Computed values

Crystal, Case, Functional, Remark, Energy barrier relative to the adsorbed reactants [eV], ΔE‡ relative to separated reactants [eV], Transition-state energy relative to the adsorbed products [eV]
α-cristobalite SiO₂(101) with a single-silanol surface concentration of 4.9 × 10¹⁴ cm⁻², "reaction O-InMe2* + MeOH → O-InMe(OMe)* + CH4 (co-reactant's ligand exchange; following O-H* + InMe3 → O-InMe2* + CH4; the grafted In is bonded to one O and one OH of the surface), 1.63 nm² cell", HSE06-D3(BJ)//r2SCAN+rVV10 with a ωB97M-V cluster correction, r2SCAN+rVV10 missed its lab check on barriers, 1.27, 0.42, 1.44